First-principles data

[ωB97M-V//ωB97X-D3(BJ)] gas-phase protolysis Mo((CH3)3CN)2Cl2 + HCOOH → Mo((CH3)3CN)2(HCOO)Cl + HCl (remark: this method missed its lab check on activation energies; a lower saddle may exist): H(TS) − H(separated reactants) at 298 K on the singlet (S = 0) surface = 20.7 kJ/mol
[PW6B95-D3(BJ)//ωB97X-D3(BJ)] gas-phase abstraction Rh(EtCp)(chd) + Br → Rh(cyclo[C(CHCH3)CHCHCHCH])(chd) + HBr, chd: 1,3-cyclohexadiene (remark: the same calculation in ωB97M-V missed its lab check on activation energies; the saddle lies below the separated products): enthalpy of activation at 298 K (doublet pathway, from separated reactants) = -32.3 kJ/mol